Calculated properties

| crystal | case | theory | remark | result |
|---|---|---|---|---|
| gas-phase protonolysis TS for Ga(CH3)3 + CH3OH → Ga(CH3O)(CH3)2 + CH4 | singlet pathway | ωB97X-D3(BJ) | - | d(H–C) of the forming bond 1.43 Å; Mayer bond order of the developing hydrogen–carbon bond 0.44 |
| an isolated pair of neutral Na and Br atoms | lowest electronic state found, relative to the separate atoms | scalar-relativistic PBE0 | not checked against measurements | interatomic potential energy U(r) at r = 0.2 Å 7400.0 eV; interatomic potential energy U(r) at r = 0.25 Å 4667.3 eV; interatomic potential energy U(r) at r = 0.3 Å 3060.4 eV; interatomic potential energy U(r) at r = 0.35 Å 2078.5 eV; interatomic potential energy U(r) at r = 0.4 Å 1460.4 eV; interatomic potential energy U(r) at r = 0.45 Å 1060.8 eV |